Calculated properties

When tetragonal (P42/nmc) ZrO2 with Ge on 6.25% of the cation sites (clamped to the polar phase's (001) plane at +1% biaxial strain, in its own lowest orientation, one quasi-random Zr30Ge2O64 cell) is calculated with r²SCAN+rVV10 (remark: the tetragonal cell is distorted, and is tetragonal only on average), the effective coordination number of Ge is 4.0, the mean bond length of Ge is 1.787 Å, the effective coordination number of Zr is 6.2, the mean bond length of Zr is 2.134 Å, the effective coordination number of O is 2.9 and the mean bond length of O is 2.099 Å.